Simulation summary

AuCuZnAl in P4mm by PET-OMat-S (machine-learned potential) => bulk modulus 112 GPa
SiSnO4 in P2_1/c by PBEsol => bulk modulus 225 GPa
Sr2Mo4SiGe3C2 in I4mm by MACE-MPA-0 (machine-learned potential) => bulk modulus 128 GPa
HfPdZn2 in F-43m by PBEsol => bulk modulus 145 GPa
Rb2MnSnS4 in I-42m by MACE-MPA-0 (machine-learned potential) => bulk modulus 23 GPa
ScIn2AlN4 in Cmmm by SevenNet-0 (machine-learned potential) => bulk modulus 191 GPa
Na3VS2Se2 in Fmm2 by PBEsol => bulk modulus 25 GPa
ScNb2Mn3 in P4/mmm by PBEsol => bulk modulus 175 GPa
VMn2 in I4/mmm by MACE-MPA-0 (machine-learned potential) => bulk modulus 186 GPa
YScN2 in C2/m by SevenNet-0 (machine-learned potential) => bulk modulus 185 GPa
TiSn3S3Se5 in P3m1 by PET-MAD-S 1.6+D3(BJ) (machine-learned potential) => bulk modulus 36 GPa
MgScInSi in Pmmm by PET-OMat-S (machine-learned potential) => bulk modulus 65 GPa
WMoPt2 in Pmm2 by PBEsol => bulk modulus 317 GPa
CdHg4S5 in I-4 by PBEsol => bulk modulus 60 GPa
ZnNi2V2O8 in Cmce by MACE-MPA-0 (machine-learned potential) => bulk modulus 114 GPa
Cu3TaS2Te2 in Cmm2 by PBEsol => bulk modulus 42 GPa
CaNiAg in Imma by MACE-MPA-0 (machine-learned potential) => bulk modulus 62 GPa
RbInSbH in P3m1 by SevenNet-0+D3(BJ) (machine-learned potential) => bulk modulus 16 GPa
TaTi3C2N2 in P3m1 by PBEsol => bulk modulus 272 GPa
Rb2CaMgF6 in Fm-3m by SevenNet-l3i5+D3(BJ) (machine-learned potential) => bulk modulus 59 GPa
BaSr2ZrAl2O9 in P-3m1 by PBEsol => bulk modulus 156 GPa
Zn2AlPN4 in I-4 by PET-OMAD-S (machine-learned potential) => bulk modulus 192 GPa
Sr2BaGa in P4mm by SevenNet-0 (machine-learned potential) => bulk modulus 18 GPa
PdO2 in P-3m1 by PET-MAD-S 1.6+D3(BJ) (machine-learned potential) => bulk modulus 74 GPa
Sc3As2Se in Immm by PBEsol => bulk modulus 92 GPa
AlGaSeS in Pm by PET-OMat-S+D3(BJ) (machine-learned potential) => bulk modulus 32 GPa
Ra4SrO5 in I4/m by PBEsol => bulk modulus 70 GPa
Lu3ScSe3O4 in Amm2 by SevenNet-l3i5 (machine-learned potential) => bulk modulus 83 GPa
CdCoCu4O6 in Pmm2 by PBEsol (remark: not the ground state) => bulk modulus 87 GPa
chalcopyrite-type LiPN2 by PBEsol => bulk modulus 140 GPa
Y3ScO in Pm-3m by HISS => bulk modulus 69 GPa
Nb5Sn in Cmmm by HSE06 => bulk modulus 176 GPa